Computed values

## wurtzite MgTe
AM05 results
lowest optical phonon frequency at Γ (imaginary shown as negative): 38.53 cm-1
average high-frequency dielectric constant: 5.459
isotropically averaged refractive index n(λ → ∞): 2.337
extraordinary minus ordinary refractive index: 0.026

## ZrSSe [P3m1, #156]
r2SCAN+rVV10 results
V/N: 24.3 A^3/atom

## Sr4Te3 [R-3m], +2% uniaxial strain along [11-20], other dimensions held
HSE06 hybrid DFT results
strain energy: 2.250 meV/atom
stress along the uniaxial loading direction (positive for tension): 0.868 GPa

## SrZnOTe [P6₃mc, #186]
LMBJ results
electron effective mass: 0.41 m0

## In₂B₃As₄Sb [Cm, #8]
DFT (PBEsol) results
N(E) within ~0.2 eV of EF: 0.094 states/eV per atom

## Co₄Ni [Immm, #71], -1.2% biaxial strain in the (100) plane
DFT (PBEsol) results
lowest optical phonon frequency at Γ (imaginary shown as negative): 126.6 cm-1

## Nb₂Rh₂BiSb [P-4m2, #115]
HSE06 hybrid DFT results
calculated bandgap energy: 0.00 eV

## Hg₂Cu₃S₃Te₂ [R3m, #160]
DFT (PBEsol) results
calculated bandgap energy: 0.00 eV